Simulation summary

otherwise clean Si(001)-2×1, band of the symmetric Si-H stretch of SiH2 bonded to two Ge (one mode per cell) at the reacting site before the step SiH2* → SiH* + H* (bridging neighbouring atoms of two dimers in one row (Ge and Ge)), 2.4 nm² cell by PBEsol => harmonic wavenumber 2083 cm-1
interstitial oxygen close to the interface of o-Hf0.5Zr0.5O2(100) with amorphous Al2O3, 0.6 Å into the orthorhombic Hf0.5Zr0.5O2 from interface 1, bonded to 1 Hf + 1 O + 1 Zr at charge 0, bonded to 2 Al + 1 Hf + 1 Zr at charge -2 by HSE06 (remark: one site in one model; the defect moves or rebonds away from this site; its depth differs with its charge; this method missed its lab check) => CTL (0/-2) relative to the o-Hf0.5Zr0.5O2 VBM 2.53 eV, ε(0/-2) below the CBM of orthorhombic Hf0.5Zr0.5O2 3.04 eV, (0/-2) charge transition level above the VBM of amorphous Al2O3 2.21 eV, EC − Et (0/-2, a-Al2O3) 3.23 eV
amorphous Ga-Zn oxide (Ga:Zn = 2:1), O atom (bonded to 2 Ga and 2 Zn; to 1 Ga and 2 Zn without the defect; 3.72 Å from the defect) at interstitial H (charge +1; as a hydroxyl; nearest metals Ga at 2.3 Å, Zn at 2.4 Å, Ga at 2.5 Å, Ga at 2.5 Å and Zn at 2.6 Å) by LAK on r²SCAN geometries (remark: such values missed their lab check; a learned potential made the glass) => ¹⁷O quadrupole coupling C_Q (eQV_zz/h) -3.34 MHz
transition state of the gas-phase protolysis Ru(CH3)Cp(CO)2 + CH3OH → Ru(CH3O)Cp(CO)2 + CH4, 2-step reaction in the singlet state, step 1 by ωB97X-D3(BJ) => Ru–C separation for the bond that undergoes scission in the reaction 2.29 angstrom, Ru-C Mayer bond order (bond broken by the reaction) 0.63, H–O separation for the bond that undergoes scission in the reaction 1.20 angstrom, H-O Mayer bond order (bond broken by the reaction) 0.47, r_Ru–O (bond formed during the reaction) 2.82 angstrom, Mayer bond index of the Ru-O bond that the reaction creates 0.00